compound & space group & functional & remark & result \\
\hline
rhombohedral Fe(OH)3·H2O & R3 & r²SCAN+U+rVV10 & - & formation energy from the elements -1.2 eV atom⁻¹ \\
monoclinic Hg2Te & P21 & r²SCAN+rVV10 & - & formation energy from the elements -0.1 eV atom⁻¹ \\
NaBaAlTeO6 & F-43m & DFT-r2SCAN & - & ρ 5.84 g/cm³; formation energy ΔEcp relative to the most competing phases 117 meV atom⁻¹; crystal binding energy relative to isolated atoms 4.81 eV atom⁻¹ \\
orthorhombic Al2MgSe3Te & Pnma & r²SCAN+rVV10 & - & formation energy from the elements -1.0 eV atom⁻¹ \\
orthorhombic Bi3MnRh & Cmmm & r²SCAN+rVV10 & with spin-orbit coupling & formation energy ΔEcp relative to the most competing phases 46 meV atom⁻¹ \\
monoclinic Pd5Se & C2/m & DFT-r2SCAN & - & incompressibility 157 GPa \\
monoclinic AgAl2LiS4 & Pc & r²SCANh & - & formation energy from the elements -1.2 eV atom⁻¹ \\
monoclinic NaO12Ru3Sr4 & P21/c & DFT-r2SCAN & - & calculated bandgap energy 0.1 eV \\
Ni2Pd3 & R-3m & DFT-r2SCAN & - & elastic shear modulus 74 GPa; Young's modulus 195 GPa \\
ZnGaSe2 & Pm & r²SCAN+rVV10 & - & calculated minimum vertical gap between the valence and conduction bands 1.45 eV \\
triclinic B6LiNa5O12 & P1 & the RPA on the volume (on PBEsol's orbitals) & - & volume in the random-phase approximation 8.28 A^3/atom \\
monoclinic Al4SiW2 & C2/m & DFT-r2SCAN & - & formation energy from the elements -0.2 eV atom⁻¹ \\